Computed values

According to HSE06 ΔSCF on r2SCAN geometries, a Ga atom (with a share of the trapped electrons; neighbours O at 1.85, 1.86 and 1.93 Å; nearest metal In at 2.73 Å; 1.71 Å from the defect) at an O vacancy (charge 0; the missing O was bonded to 2 In and 1 Ga; nearest metals In at 1.4 Å, Ga at 1.7 Å, In at 2.2 Å, Ga at 3.7 Å and Ga at 3.7 Å) in am-InGaZnO4 (remark: not checked against measurements; a learned potential made the glass) has a Ga 2p core-level binding energy shift relative to the Ga average in the defect-free film of -0.04 eV.

According to r2SCAN ΔSCF, the C_{O}-C_{O} associate in monoclinic Ga2O3 (charge +2, on the O site with 3 Ga at 1.84 to 1.94 Å, atom: Ga with 3 O at 1.80 to 1.85 Å and 1 C at 2.01 Å, 2.0 Å from the defect) (remark: such values missed their lab check, which had only other elements) has a Ga 2p binding energy shift with respect to the corresponding site in the pristine bulk of 1.01 eV, a Ga 2p XPS chemical shift vs. the mean of all gallium sites in the defect-free crystal of 1.06 eV, an initial-state Ga 2p binding-energy shift with respect to the corresponding site in the pristine crystal of 1.24 eV and a ΔE_B(Ga 2p) due to final-state effects (vs. the same site in the pristine host) of -0.23 eV.